First-principles data

orthorhombic La3GaO6 (Cmc2_1, no. 36) / r2SCAN, at 300 K with vibrations / equilibrium volume at 300 K (r2SCAN + phonons): 15.98 Å³ per atom
rhombohedral Pd2Te3 (R-3m, no. 166) / rev-vdW-DF2 / computed energy band gap: 0.00 eV
β-NaFeO2-type lithium thiogallate / AMSET without the carriers' screening of phonons (r2SCAN's bands fitted to HSE06's, with spin-orbit coupling) / polar optical phonon (POP) fraction of intrinsic hole scattering at 600 K: 94 % / thermoelectric power factor (PF) anisotropy ratio, best/worst axis, with hole doping optimized for the best axis (AMSET, T = 600 K): 1.6 / AMSET best-axis power factor S²σ at optimal hole doping at 600 K: 5.8 μW/(cm K²) / AMSET electrical conductivity at 600 K for a hole concentration of 10¹⁹ cm⁻³: 6 S/cm / AMSET carrier mobility at a p-type doping level of 10¹⁹ cm⁻³ and T = 600 K: 4 cm2/V·s
cubic NaAu3O4 (Pm-3n, no. 223) / Meep, on r2SCAN / polarization extinction ratio (PER) of the wire grid at 248 nm: 24.4 dB / TM transmittance of the wire-grid polarizer at 248 nm: 44 %
Sr6Nb2O11 (P1) / HSE06 hybrid DFT / computed energy band gap: 5.12 eV
MnRh4 (I4/m) / r2SCAN meta-GGA / magnetic moment per atom: 0.00 μ_B/atom
rhombohedral LaThN2 (R-3m, no. 166) / phonons alone in r2SCAN, at 300 K / electronic mean free path ℓ at T = 300 K calculated with r²SCAN: 6.6 nm
triclinic CrTi2O5 (P-1, no. 2) / r2SCAN+U / shear elastic modulus: 93 GPa / E: 242 GPa